Computed values

Formula; Space group; System; Method; Remark; Result
Mo; Im-3m; Ca dissolved; PBEsol on r2SCAN geometries; the same calculation in r2SCAN missed its lab check on differences between solutes; equilibrium vacancy-mechanism diffusion activation energy Q, measured from its lowest-energy site 3.99 eV
a-Ga-Zn-O (cation ratio Ga:Zn = 1:5); -; Zn atom (bonded to 4 O at 1.94 to 2.05 Å) (the lower in coupling of 2 such), defect-free quenched configuration #6; r2SCAN with semicore states; "such values missed their lab check; a learned potential made the glass"; C_Q(⁶⁷Zn) -19.8 MHz
NO(ads) on HfN(100) with Hf/N termination; -; -; rev-vdW-DF2; -; "zero-point energy change on adsorption (ΔZPE) 0.05 eV; net QTAIM charge on the adsorbate -1.34 e; ΔWF on adsorption, 1.03 nm² per adsorbate 0.69 eV; highest unscaled harmonic adsorbate frequency ω_max 1022 cm⁻¹"
Al2O3 on As-terminated GaAs(001); -; "As atom (bonded to 2 Ga at 2.40 to 2.42 Å and 1 Al at 2.68 Å; 0.0 Å from the defect's centre; 0.7 Å into the GaAs from the interface) at an As dangling bond (backed by two Ga and one Al) (charge -1; 0.7 Å into the GaAs from the interface) in a stack"; r2SCAN ΔSCF on HSE06 geometries; "atoms' shifts narrowly missed their lab check; one small model of the interface"; As 3d core-level shift (CLS) referenced to the same atom in the defect-free cell -1.08 eV